GeSi₃Ta₂Ti₂ (Pm) / PET-OMat-S (machine-learned potential) (remark: without LO-TO splitting) / highest Γ-point phonon frequency: 393 1/cm